First-principles data

[r2SCAN+D3(BJ)-ATM] tetragonal GaSiSnY [P4/mmm, no. 123], +3% biaxial strain in the (110) plane, other dimensions held: density of states within about 0.2 eV of the Fermi level = 0.387 states/eV per atom, energy relative to the unstrained cell = 18.32 meV/atom, mean in-plane stress, positive in tension = 4.339 GPa
[PET-OMat-S+D3(BJ) (machine-learned potential)] CdZn3Se2Te2 [Pmm2] (remark: without LO-TO splitting): highest zone-center phonon frequency = 211 cm-1
[SevenNet-l3i5 (machine-learned potential)] orthorhombic ordered Zn0.75Hg0.25Se [Pmm2, no. 25]: lowest optical phonon at the zone centre (negative if imaginary) = 32.65 cm⁻¹
[HSE06 hybrid DFT] tetragonal S2W3 [I4/mmm, no. 139]: theoretical band gap = 0.00 eV
[r2SCAN meta-GGA] triclinic Ag2Bi2CuFr3 [P-1, no. 2], P-1 order with 33% unlike pairs: theoretical band gap = 1.30 eV
[WC] CoPt2Cu3 [Pmmm], +0.5% biaxial strain in the (001) plane: net magnetic moment = 0.40 μB/atom
[v2-sregTM] D03 Fe3Ga: net magnetic moment = 1.57 μB/atom
[HSE06 hybrid DFT] rhombohedral AuBi2K5 [R-3m, no. 166]: theoretical smallest direct gap = 0.979 eV, shear modulus (Hill average) = 5.76 GPa, Young's modulus (Hill average) = 15.32 GPa, elastic constant C11 = 29.17 GPa, elastic constant C12 = 12.26 GPa, elastic constant C13 = 3.83 GPa
[r2SCAN meta-GGA] Zn4S3Te [Pm] (remark: without LO-TO splitting): highest zone-center phonon frequency = 321 cm-1
[rVV10] trigonal NbS2Se2Sn [P-3m1, no. 164]: formation energy = -0.62 eV/atom
[vdW-DF2] BeMg3S4 [I-42m]: formation energy = -1.62 eV/atom
[HSE06 hybrid DFT] tetragonal AgAu3Pd20 [I4/mmm, no. 139], +1.6% uniaxial strain along [110] (remark: doubtful: the differences between the cells may be largely numerical noise or rounding): density of states within about 0.4 eV of the Fermi level = 0.990 states/eV per atom
[MACE-MPA-0 (machine-learned potential)] LaTiZr6 [P-6m2]: volume = 23.6 Å³/atom
[DFT (PBEsol)] orthorhombic InLaNi2 [Pmma, no. 51]: volume = 18.7 Å³/atom
[PET-OMAD-S (machine-learned potential)] rhombohedral RbSbSeTe [R3m, no. 160] (remark: without LO-TO splitting): highest zone-center phonon frequency = 163 cm-1
[MS-B86bl] tetragonal chromium heminitride [I4_1/amd, no. 141]: formation energy = -0.04 eV/atom; vs measured: Cr2N (hexagonal close-packed, N superlattice, P-31m): formation enthalpy = -31 kcal/mol (298 K)